First-principles data

reaction Ru(C6H6)(chd)* → Ru(cyclo[CCHCHCHCHCH])(chd)* + H* on Ru(10-15) precovered with 11.8 H per nm², 1.69 nm² cell, chd: 1,3-cyclohexadiene by RPBE//rev-vdW-DF2 → apparent activation energy relative to the gas-phase reactant 1.47 eV, transition-state destabilisation relative to the clean surface, both energies referenced to the gas (positive = less stable) 2.21 eV
the reaction CH3CH2I* → CH3CHI* + H* on Ir(111) precovered with 1.9 hfac per nm², 1.61 nm² cell, hfac: hexafluoroacetylacetonate by r2SCAN+rVV10//rev-vdW-DF2 (remark: the same calculation in rev-vdW-DF2 missed its lab check on clean surfaces' barriers; any barrier to entering the layer is left out) → apparent activation energy relative to the gas-phase reactant -0.88 eV
the reaction HCHO* → HCO* + H* on Rh(111) precovered with 3.0 CH2CHCH2 per nm², 1.01 nm² cell by RPBE//rev-vdW-DF2 (remark: any barrier to entering the layer is left out) → apparent activation energy relative to the gas-phase reactant 0.09 eV
MoO<sub>2</sub>Cl<sub>2</sub>* → MoO<sub>2</sub>Cl* + Cl* on Mo(110) precovered with 7.1 CO/nm², lateral cell area: 1.12 nm² by rev-vdW-DF2 (remark: this method missed its lab check on clean surfaces' barriers) → apparent activation energy relative to the gas-phase reactant -3.69 eV, transition-state destabilisation relative to the clean surface, both energies referenced to the gas (positive = less stable) 0.80 eV